zincblende GaAs(110) in F-43m, #216, d_slab = 10.0 Å
functional: DFT-LDA
theoretical band gap E_g: 0.7 eV
lab value: bulk GaAs (zincblende, F-43m): band gap = 1.43 eV